DFT results

band alignment (HSE06, as a correction to r²SCAN+rVV10) run on GaO2H2F(1 0 0) surface (P-1, No. 2) (remark: about 0.6 eV more on a face of like energy) finished: limiting barrier from InP by HSE06 = 0.00 eV, barrier for electrons from InP by HSE06 at the most stable face = 0.00 eV